First-principles data

## Ir(111), with a quarter layer of O in fcc hollows (2×2), surface Ir atom (bonded to H and 9 Ir; 1.2 Å below the adsorbate-free surface's top heavy atom) beside intact adsorbed SiH2(NMe2)2, coverage 0.98 per nm²
PBEsol ΔSCF on r2SCAN+rVV10 geometries results
remark: its lab check passed, but had no case like this; at best metastable, as a reacted form is lower
core-level Ir 4f7/2 binding energy (from the Fermi level, calibrated to one measured line): 60.44 eV
core-level Ir 4f7/2 binding-energy shift (relative to the substrate's own line): -0.37 eV